Computed values

Task: estimate the vdW-DF result for PbHg₃Te₄ [Amm2].
Answer: V/N 42.6 A^3/atom

Task: estimate the MACE-MPA-0 (machine-learned potential) result for V₁₀Fe [C2/m].
Answer: V/N 13.0 A^3/atom

Task: estimate the DFT (PBEsol) result for Ba4PbSeI2 [P2/m].
Answer: V/N 41.4 A^3/atom

Task: estimate the DFT (PBEsol) result for Ni6CuAu [P2/m].
Answer: V/N 11.4 A^3/atom